Calculated properties

Ta<sub>2</sub>TiWSi<sub>4</sub> (Pmm2)
functional: HSE06
electronic density of states near the Fermi level (within about 0.2 eV): 0.319 states/eV per atom

BaCuSi (P-6m2)
functional: PET-OMat-S (machine-learned potential)
average volume per atom: 25.4 A^3/atom

BeZn3S4 (P-43m), +0.8% uniaxial strain along [001]
functional: r2SCAN
ε<sub>s</sub>: 8.3

In<sub>2</sub>Al<sub>2</sub>AsSb<sub>3</sub> (P3m1)
functional: TASK
calculated E<sub>gap</sub>: 0.44 eV

MnPd<sub>5</sub> (P-62m)
functional: PBEsol
remark: not the ground state
wavenumber of the lowest-lying optical phonon at the Brillouin zone centre (negative if imaginary): 102.5 1/cm

BiAlS<sub>3</sub> (P2<sub>1</sub>/m)
functional: HSE06
remark: doubtful
electron effective mass: 0.34 m_e

Co<sub>2</sub>GeS<sub>4</sub> (I-42m)
functional: PBEsol
ΔH<sub>f</sub>: -0.32 eV per atom

ferroelectric LiNbO3 (R3c)
functional: HSE06+BSE
binding energy E<sub>b</sub> of the lowest-energy direct exciton: 0.700 eV
spectral position of the lowest-energy bright exciton: 4.573 eV
RI at 589 nm (incl. excitons): 2.364
experimental value: refractive index 2.272 (single crystal, at 700 nm)